compound, space group, case, theory, remark, result
CsPbBiCl6(11-20) surface, #149, film thickness 11.0 Å, PBEsol+D3(BJ), doubtful: it includes the strain energy of another functional's geometry, surface energy σ 0.27 J m⁻²
GaB4As5, #44, -, PET-OMat-S (machine-learned potential), -, softest optical mode frequency at q = 0 (negative if unstable) 89.02 cm⁻¹
GeSc2Te4, #82, -, PET-MAD-S 1.6 (machine-learned potential), -, incompressibility 19 GPa
Cu2HfSe3, #11, "2D form, 1 monolayer", vdW-DF-C09, -, electron effective mass m* 0.28 m₀
ordered Sn0.1875Si0.8125, #8, -, MS2, -, calculated widest band gap in the vicinity of the Fermi level 0.566 eV; calculated E_LUMO − E_HOMO 0.566 eV
ZnIn2Se4, P-42m, -, vdW-DF-C09, -, modulus of rigidity (Hill average) 20.06 GPa; Young's modulus (Voigt–Reuss–Hill average) 52.17 GPa; single-crystal elastic constant C11 58.73 GPa; single-crystal elastic constant C12 35.21 GPa; single-crystal elastic constant C13 36.12 GPa; single-crystal elastic constant C33 59.08 GPa
Al3BP3As, #25, "substitutional Se impurity at the As site, 1 out of 4", DFT-LDA, doubtful, net spin magnetic moment per cell 0.000 Bohr magnetons; maximum atom-resolved spin moment 0.000 Bohr magnetons
In5N2As3, #8, "substitutional S impurity at the N site, 1 out of 6", PET-OMat-S (machine-learned potential), -, ΔE_sub -1.83 eV